{"compound": "UNiC2", "space_group": "P4/nmm", "method": "r2SCAN", "mass density [g/cm^3]": 11.85, "E_compound − E_competing phases [meV atom⁻¹]": 20, "cohesive energy per atom [eV atom⁻¹]": 6.54, "DOS at E_F [per eV per atom]": 0.28}
{"compound": "CdMg3Te6Zn2", "space_group": "No. 8", "method": "r2SCAN+rVV10", "mass density [g/cm^3]": 4.71, "E_compound − E_competing phases [meV atom⁻¹]": 16, "cohesive energy per atom [eV atom⁻¹]": 2.86}
{"compound": "DyHg7", "space_group": "No. 139", "method": "r2SCAN", "mass density [g/cm^3]": 13.66, "E_compound − E_competing phases [meV atom⁻¹]": 24, "DOS at E_F [per eV per atom]": 0.44}
{"compound": "Mg2NiO3", "space_group": "No. 164", "method": "r2SCAN+U", "mass density [g/cm^3]": 4.65, "E_compound − E_competing phases [meV atom⁻¹]": 12}
{"compound": "MgO5Zn4", "space_group": "No. 156", "method": "r2SCAN", "mass density [g/cm^3]": 5.14, "E_compound − E_competing phases [meV atom⁻¹]": 22, "cohesive energy per atom [eV atom⁻¹]": 4.06}
{"compound": "Cu2NaSb2Sr", "space_group": "No. 164", "method": "r2SCAN+rVV10", "mass density [g/cm^3]": 5.39, "E_compound − E_competing phases [meV atom⁻¹]": 49, "cohesive energy per atom [eV atom⁻¹]": 3.33, "DOS at E_F [per eV per atom]": 0.25}
{"compound": "Ruddlesden-Popper Hf2O7Sr3", "space_group": "No. 36", "method": "r2SCAN", "mass density [g/cm^3]": 6.95, "E_compound − E_competing phases [meV atom⁻¹]": 6, "cohesive energy per atom [eV atom⁻¹]": 6.70}
{"compound": "Cu5InZnZr3", "space_group": "No. 160", "method": "r2SCAN", "mass density [g/cm^3]": 8.04, "E_compound − E_competing phases [meV atom⁻¹]": 65, "cohesive energy per atom [eV atom⁻¹]": 4.25, "DOS at E_F [per eV per atom]": 0.61}